Computed values

Compound & Symmetry & System & Functional & DOS within ~0.4 eV of EF [states/eV per atom] \\
\hline
BaCuBi & P-6m2 & Ag substituting for Cu, 1 in 8 & mBEEF & 0.209 \\
D03 Cu3Al & - & substitutional bismuth impurity at the aluminum site, site fraction 1/8 & WC & 0.268 \\
PdAu3 & Pmm2, orthorhombic & neutral vacant gold site (site 3 of 3), supercell size: 32 atoms & HSE06 & 0.256 \\
La4GeAs2 & I-42d, tetragonal & substitutional silicon impurity at the germanium site, site fraction 1/4 & LDA & 0.778 \\
orthorhombic MnAl6 & - & substitutional arsenic impurity at the manganese site, site fraction 1/4 & HSE06 & 0.319 \\
ScRhPt2 & P4/mmm, tetragonal & - & SOGGA11 & 0.827 \\
BaCo2N2 & I4/mcm, tetragonal & substitutional boron impurity at the nitrogen site, site fraction 1/12 & SOGGA11 & 0.405 \\
La2Rh4AuAs3 & P-4m2 & - & r2SCAN+SOC & 0.557 \\
YbMgGe & Pnma, orthorhombic & neutral vacant ytterbium site, supercell size: 24 atoms & HSEsol & 0.403 \\
Pd14ZnAs & Amm2, orthorhombic & - & HSE06 & 0.701 \\
Y5Ge3 & Fmmm, orthorhombic & neutral interstitial hydrogen atom, supercell size: 32 atoms & PBEsol & 0.980 \\
V4Mo3 & R-3m & - & HSE06 & 0.780 \\